Computed values

Calculations on thermal ALD of HfSi on Si-terminated HfSi(210) (axes b < c < a) from Hf(N(CH3)2)4, then Si2H6 (doses: 10 Pa for 2 s then 100 Pa for 10 s, with 5 s purges) with a mean-field microkinetic model on optB88-vdW//rev-vdW-DF2 (worse than guessing on published processes) (remark: this model missed its lab check; growth from the precursor alone may be false; the model has no sink for the precursor's carbon, so any that stays limits growth; saturation is unsure, as dense layers rebuild the surface; no growth of HfSi, with solid C favoured; that may be false, as this functional puts deposition too far uphill; not yet steady) yield a net Hf GPC at 300 °C of 0.013 atoms/nm² and a net Si GPC at 300 °C of 0.026 atoms/nm².